compound, symmetry, case, theory, remark, result
2H-tungsten diselenide, -, "complex of substitutional O on the Se site and substitutional O on the Se site, 2H polytype, at the measured lattice, charge 0, D3h symmetry, local vibrational mode: the 3rd highest of 4, shared by the defect's O and O, 2-fold degenerate", r2SCAN meta-GGA, -, fraction of the mode's kinetic energy on the other of the two defect O atoms 0.47; KE(O)/KE(mode) for one of the defect's two O atoms 0.46; fraction of the mode's kinetic energy on a W atom 2.07 Å from the defect's O atom (largest fraction among 3 such atoms) 0.02; kinetic energy fraction of the mode localized on the 2nd largest contributor of the 3 W neighbors at 2.07 Å from the defect O 0.02; mode KE fraction on one W at 2.07 Å from defect O (3rd highest of 3 values) 0.02
copper, "Fm-3m, #225", "substitutional Zn-F pair (both on Cu sites), 108-site supercell, 3.94 Å apart on lattice sites 3.57 Å apart, no shared host neighbours", r2SCAN meta-GGA, this method missed its lab check on indium's pairs in Cu and Ag, "E_bind (> 0 attractive, < 0 repulsive) 0.009 eV"
orthorhombic (Pca2_1) Hf0.5Zr0.5O2(001) ferroelectric capacitor with W(110) electrodes at zero bias, -, "8 cation planes thick, ordered alloy, bcc W strained to fit the film, abrupt single-domain model, polarization counted from cubic fluorite, polarized from bottom to top, with one added O atom in the bottom electrode, one per 79 Å², neutral cell", RPBE on r2SCAN+rVV10 geometries, not checked against measurements; the added atom left the layer that it was put in, "formation energy of the added O, relative to O2 at 0 K, uncorrected -0.08 eV"
ruthenium, "P63/mmc, #194", "ordered S-for-Ru substitution (1 per 16 Ru sites), neutral Ru15S cell of symmetry Pm, in tension along [0001], other stresses relaxed", r2SCAN meta-GGA, "the cell distorts with no load, and only one orientation of that was followed", deformation energy ΔE at 10% strain in tension 149.5 meV per atom; deformation energy ΔE at 12.5% strain in tension 189.8 meV per atom
"La,H-codoped polar orthorhombic Hf0.5Zr0.5O2 (Pca2₁) with La on 6.25% of cation sites and H on 3.12% of anion sites", -, "no applied stress, random alloy modelled by one Hf15Zr15La2O62H2 SQS, single-domain, axis convention: 1 the longest axis, 3 parallel to P on the fluorite-referenced branch", GGA-PBEsol, not checked against measurements, elastic modulus C44 84 GPa; elastic modulus C55 80 GPa; elastic modulus C66 113 GPa
"gallium zinc oxide (amorphous, 1 Ga per 1 Zn)", -, "O atom (bonded to 1 Ga and 2 Zn at 1.82 to 1.95 Å) (the 2nd highest in coupling of 3 such), melt-quench model no. 5, without defects", LAK on r2SCAN geometries, such values missed their lab check; a learned potential made the glass, ¹⁷O quadrupolar coupling constant C_Q 4.16 MHz
beta-silicon nitride, -, "substitutional K on the Si site, q = -3, K relaxed into a vacancy–K_i-like complex, phonon–electron scattering omitted, n_def = 1 × 10^20 cm^-3", PBEsol (partly with r2SCAN force constants) + T-matrix and Boltzmann transport, "the same calculation in r2SCAN missed its lab check on dopants that give free carriers; the defect's scattering is probably a little low; this method makes the pure crystal's conductivity far too high; rough, as a distortion around the defect is nearly unstable", mode-averaged phonon-defect scattering rate at 2 THz with only the interatomic force constants (IFCs) perturbed 2.0 ns⁻¹; mode-averaged phonon-defect scattering rate at 3 THz with only the interatomic force constants (IFCs) perturbed 76 ns⁻¹; mode-averaged phonon-defect scattering rate at 4 THz with only the interatomic force constants (IFCs) perturbed 33 ns⁻¹; mode-averaged phonon-defect scattering rate at 6 THz with only the interatomic force constants (IFCs) perturbed 200 ns⁻¹; mode-averaged phonon-defect scattering rate at 8 THz with only the interatomic force constants (IFCs) perturbed 250 ns⁻¹; mode-averaged phonon-defect scattering rate at 12 THz with only the interatomic force constants (IFCs) perturbed 210 ns⁻¹
WCl adsorbed on Si-terminated tetragonal WSi2(112) precovered with 4.8 I per nm², -, 1.24 nm² cell, r2SCAN+rVV10//rev-vdW-DF2, the same calculation in rev-vdW-DF2 missed its lab check on clean surfaces, "formation energy, ΔE_form, using solid W, HCl gas and H2 gas as references -0.38 eV; adsorption energy penalty vs. the clean surface (positive = weaker binding) 0.77 eV"
"hydroxylated monoclinic HfO2(-111), with 2.3 terminal OH and 2.3 bridging OH per nm²", -, "band of the C-F stretch of CF bonded to C and two F (one mode per cell) at the reacting site after the step OH* + CF3COOH → O2CCF3* + H2O, 1.3 nm² cell", rev-vdW-DF2, such values missed their lab check in r2SCAN+rVV10; the product may have lower forms, harmonic frequency 1150 1/cm
m-zirconium dioxide, -, "complex of substitutional F on the O site and substitutional N on the O site, charge +1, spin 1/2, on the O site with 3 Zr at a mean 2.09 Å and the O site with 3 Zr at a mean 2.09 Å, about C1 symmetry, nucleus: Zr with 6 O at 2.06 to 2.30 Å and 1 N at 2.15 Å, 2.15 Å from the atom with the most spin", r2SCAN on HSE06 geometries, this charge is never the stable one, quadrupolar coupling constant of ⁹¹Zr -22.3 MHz; Voronoi spin population of the atom 0.003 electrons
iridium oxide, "P42/mnm, #136", boron trapped by the oxygen vacancy, r2SCAN+rVV10 on rescaled r2SCAN geometries, not checked against measurements, log10 of the vacancy concentration per host atom required to trap 50% of the B at 100 °C -9.5; log10 of the vacancy concentration per host atom required to trap 50% of the B at 400 °C -5.6; log10 of the vacancy concentration per host atom required to trap 50% of the B at 800 °C -3.7
bare α-quartz SiO2(0001) reconstructed into surface Si–O–Si bridges, -, "etch step (*O)3SiF + HF(g) → (*O)2SiF2 + *OH (HF breaking the Si-O back bond; once the site has reacted with 1 HF), in-plane cell area of 1.44 nm²", HSE06-D3(BJ)//r2SCAN+rVV10 with a CCSD(T) cluster correction, not checked against measurements, E_ads = E(surface + reactant) − E(surface) − E(reactant) -0.27 eV; energy of the product state with respect to the non-interacting reactants 0.27 eV
zinc-blende Si0.5Ge0.5, -, "complex of the Si vacancy and the H interstitial, ordered compound, not a random alloy, M_tot(q = +1) = 0 μB, M_tot(q = 0) = 1 μB", r2SCAN meta-GGA, one charge would lose its carrier to a band; such energies were too low in their lab check, "photon energy of vertical emission on electron capture at charge +1, if radiative 0.73 eV"
wurtzite GaN, P63mc, "B on Ga's site next to interstitial Ga, in its lowest form at each charge", HSE06 hybrid DFT, not checked against measurements, "relaxation volume in charge state 0 15.7 Å³; rate of change of formation energy with (001) in-plane biaxial tensile strain at charge 0 -284 meV/%; dE_f/dε for uniaxial stress ∥ [100] (ε > 0 in tension, q = 0, min. over orientations) -115 meV/%; maximum ∂E_form/∂ε over orientations, uniaxial tension along [100] with lateral relaxation, charge state 0 -59 meV/%"
a shorted capacitor of wurtzite AlN (0001) between Pt(111) electrodes, -, "8 cation planes thick, fcc Pt strained to fit the film, single domain, with 1/3 O added for each outermost cation at its top interface, polarized away from the top interface", r2SCAN+rVV10, not checked against measurements; an electrode reconstructed; an interface reacted; an electrode reconstructed in the reference capacitor, top-contact Schottky barrier for electrons minus that of the stoichiometric contact -0.16 eV
gaseous SH(OMe), -, name: hydrido(methoxo)sulfur, G0W0@ωB97X-D3(BJ)//ωB97X-D3(BJ), -, "vertical ionization energy from occupied level 1 (counted from the HOMO, degenerate levels as one) 9.6 eV; vertical ionization energy from occupied level 2 (counted from the HOMO, degenerate levels as one) 11.1 eV; vertical ionization energy from occupied level 3 (counted from the HOMO, degenerate levels as one) 12.9 eV; vertical ionization energy from occupied level 4 (counted from the HOMO, degenerate levels as one) 14.0 eV; vertical ionization energy from occupied level 5 (counted from the HOMO, degenerate levels as one) 16.0 eV; vertical ionization energy from occupied level 6 (counted from the HOMO, degenerate levels as one) 16.3 eV"